Simulation summary

hybrid DFT (HSE06) run on monoclinic hafnium(IV) oxide (space group P2₁/c), Nb-Y pair (Nb_Hf–Y_Hf), charge +1, spin 1/2, about C1 symmetry, nucleus: Hf with 7 O at 2.03 to 2.29 Å, 2.14 Å from the atom with the most spin (remark: the isotropic part lacks core polarization) finished: ¹⁷⁷Hf Fermi contact hyperfine interaction = -17.9 MHz, axial part (A∥ − A_iso)/2 of the ¹⁷⁷Hf hyperfine tensor = -0.80 MHz